Computed values

Compound; Space group; Case; Theory; Remark; Result
polar orthorhombic (Pca21) Hf0.5Zr0.5O2 with Sc on 6.25% of the cation sites and compensating vacancies on 1.56% of the O sites; -; (111) film at 0% biaxial strain, one quasi-random Hf15Zr15Sc2O63 cell, uniform polarization reversal through the tetragonal structure; HSE06 on r2SCAN+rVV10 geometries; -; calculated E_gap (at the transition state) 5.48 eV
the aqueous oxidation of the Ge-Si bond of Ge(GeH3)(SiH3)(OH)-SiH3 (a cluster model of SiGe) by HO2⁻; -; 3 further explicit waters, etchant at 1 mol/L, multistep oxidation; ωB97M-V/SMD//B3LYP-D4; "this method missed its lab check; ωB97M-V's barriers for Ge and SiGe are far above those from measured etch rates"; "electronic part (gas phase) of the Gibbs activation barrier at 25 °C 63.8 kJ/mol; continuum solvation contribution to ΔG‡ at 25 °C -10.1 kJ/mol; zero-point component ΔE_ZPE of the Gibbs activation energy at 25 °C -7.1 kJ/mol; thermal enthalpy part of the Gibbs energy barrier at 25 °C 0.8 kJ/mol; contribution of the entropy of activation to ΔG‡ at 25 °C (−TΔS‡) -2.1 kJ/mol"
Zr5Sb3S; P6_3/mcm; structure optimized with r2SCAN; r2SCAN + SOC; -; ⟨v_F⟩ 3.80 ×10⁵ m/s
InGaZnO4; P2/m; Pt_Ga defect, row-ordered Ga/Zn, charge state -1; DFT-r2SCAN; such values missed their lab check; O 1s binding-energy shift from the defect-free crystal in the initial-state approximation (average of 2 atoms 4.3 Å from the defect center) -0.65 eV
(101) face of alpha-cristobalite SiO2 with 2.4 O-bound trimethylsilyl groups and 2.4 OH groups per square nanometre; -; "surface C atom (bonded to 3 H, and to F of the adsorbate; 0.9 Å below the adsorbate-free surface's top heavy atom) beside reacted F2 (split into F (on Si) and CH3F (with CH3 from the slab, with no bond to the surface)), 0.61 nm⁻² coverage"; r2SCAN on r2SCAN+rVV10 geometries; "one of several forms of this termination; other products may be lower"; "ground-state Bader charge of C 0.49 e; Bader charge on C in the core-hole state, including the charge of the hole -0.48 e"
the gas-phase reaction ZnMe(OtBu) → ZnMe(OH) + Me2C=CH2; -; -; transition-state theory on ωB97M-V//PBE0-D3(BJ); not checked against measurements; "decadic logarithm of k∞ in s⁻¹ at a temperature of 200 °C -14.4; decadic logarithm of k∞ in s⁻¹ at a temperature of 300 °C -9.5; decadic logarithm of k∞ in s⁻¹ at a temperature of 400 °C -6.0"
amorphous Zn2SiO4; -; reaction Zn-O + H2O → Zn-OH + H-O of one molecule with one Zn-O bond, at one 2.07 Å bond picked as typical, with the attacked Zn bonded to 5 O, and the leaving O to 1 Si and 3 Zn at angles of 96°, 117° and 121° to the bond; r2SCAN+rVV10; "a learned potential made the glass; other bonds change too"; "zero-point contribution to the precursor-state energy (referenced to the gas-phase molecule and pristine glass) 0.14 eV; ZPE correction to ΔE_rxn (relative to the separated gas molecule and glass) 0.13 eV"
TaN; P-62m; V_Ta–O complex, minimum-energy site among the crystallographically distinct Ta positions; r2SCAN+rVV10 on rescaled r2SCAN geometries; not checked against measurements; "log₁₀(N_vac/N_host) for a trapped O fraction of 0.5 at T = 100 °C -4.1; log₁₀(N_vac/N_host) for a trapped O fraction of 0.5 at T = 400 °C -2.7; log₁₀(N_vac/N_host) for a trapped O fraction of 0.5 at T = 800 °C -2.0"
amorphous mixed oxide of indium, gallium and zinc in the atomic proportions 2:1:3; -; "Zn atom (neighbours O at 1.85, 1.95 and 2.01 Å; nearest metal Zn at 3.03 Å; 3.72 Å from the defect) at an O vacancy holding one H (charge 0; as H on metal; the missing O was bonded to 3 In and 1 Zn; nearest metals In at 2.0 Å, In at 2.1 Å, Zn at 2.4 Å, Zn at 3.2 Å and Zn at 3.2 Å)"; DFT-r2SCAN; "a learned potential made the glass; it may ionize in a larger cell; this form is never the stable one in HSE06"; "atomic s spin population ρ_s in the PAW sphere 0.029 electrons; p-orbital spin population in the atom's PAW sphere 0.032 electrons; net spin of d character in the atom's projector augmented-wave sphere 0.012 electrons"
cristobalite-like GeSe2; I-42d; W on Ge's site; r2SCAN+rVV10; -; "nearest-neighbour distance d_NN of W (neighbour: Se), charge +2 2.34 angstrom; magnitude of the W displacement from its lattice site for defect charge +2 0.02 angstrom; nearest-neighbour distance d_NN of W (neighbour: Se), charge +1 2.36 angstrom; magnitude of the W displacement from its lattice site for defect charge +1 0.01 angstrom; nearest-neighbour distance d_NN of W (neighbour: Se), charge 0 2.35 angstrom; magnitude of the W displacement from its lattice site for defect charge 0 0.01 angstrom"
pristine molybdenum (110) substrate; -; "Cl atom (bonded to Mo, and to 3 Mo of the surface; one of 2 alike) of intact adsorbed MoCl5, 0.89 nm⁻² coverage"; r2SCAN+rVV10; "may be in another magnetic state; at best metastable, as a reacted form is lower"; "chlorine–molybdenum bond length 2.58 angstrom; distance from Cl to the nearest surface Mo atom 2.52 angstrom; longest Cl–Mo(surf) bond length 2.81 angstrom; height h above the top non-H atom of the adsorbate-free slab 2.1 angstrom"
β-ZrF4(100) with one added ZrF4 unit; -; reaction ZrCl* + 3 F* → ZrF3Cl(g) at the added Zr atom (originally bonded to 6 F), 1.54 nm² cell; HSE06-D3(BJ)//r2SCAN+rVV10; not checked against measurements; desorption energy (E_des) of the etch product 1.58 eV
gas-phase reaction Ge(OEt)2 → Ge(OEt) + OEt; -; -; PBE0-D3(BJ); -; "d_reactant(Ge-O), leaving ligand 1.794 angstrom; sum of Wiberg-Mayer bond orders to the leaving ligand 0.90; relaxed stretching force constant of the bond being broken 332 N/m; net charge on the dissociating ligand in the undissociated reactant from Bader analysis -0.64 e; electronic dissociation energy to frozen fragments 390 kJ/mol"
clean (110) surface of tungsten; -; "reaction [C4H10O3P]H* + HfCp2Me2 → [C4H10O3P]Hf(C5H5)2Me* + CH4 (HfCp2Me2 = bis(cyclopentadienyl)dimethylhafnium) at a full inhibitor layer of butylphosphonic acid (bound by BuPO3H2 → PC4H10O3* + ½ H2; 5.4 per nm²), 1.48 nm² slab cell, gas phase at 10 Pa"; transition-state theory on rev-vdW-DF2//r2SCAN+rVV10; "not checked against measurements; from a constrained structure, not a true saddle; with estimated vibrations"; "Arrhenius activation energy of the reaction from the adsorbed state at 250 °C 4.92 eV; log10 of the first-order rate constant for reaction of the adsorbed species, in s⁻¹, at 250 °C -37.4; log10 of the reactive sticking coefficient at 250 °C -51.1"
neutral aqueous hydrolysis of the Si–O linkage in a Si(OSiH3)2(NH2)-OSiH3 cluster representing silicon oxynitride; -; +3 explicit H2O, pure H2O, associative; ωB97M-V/SMD//B3LYP-D4; this method missed its lab check; "electronic part (gas phase) of the Gibbs activation barrier at 25 °C 18.6 kJ/mol; continuum solvation contribution to ΔG‡ at 25 °C 0.1 kJ/mol; zero-point component ΔE_ZPE of the Gibbs activation energy at 25 °C 6.3 kJ/mol; thermal enthalpy part of the Gibbs energy barrier at 25 °C -9.2 kJ/mol; contribution of the entropy of activation to ΔG‡ at 25 °C (−TΔS‡) 67.6 kJ/mol"
bare Ru(0001); -; "reaction Hf(NEtMe)4 → Hf(NEtMe)3* + NEtMe* (Hf(NEtMe)4 = tetrakis(ethylmethylamido)hafnium) at a full inhibitor layer of butanal (bound by butanal → C4H7O* + ½ H2; 3.8 per nm²), 1.57 nm² cell, gas at 10 Pa"; transition-state theory on r2SCAN+rVV10; "not checked against measurements; from a constrained structure, not a true saddle; the final products' energy is unknown; the inhibitors move aside, over an unknown barrier; with estimated vibrations"; "log10(r_net / s⁻¹) per site at 150 °C, competing reactions neglected -25.4; log10(r_net / s⁻¹) per site at 250 °C, competing reactions neglected -21.9; log10(r_net / s⁻¹) per site at 350 °C, competing reactions neglected -19.5"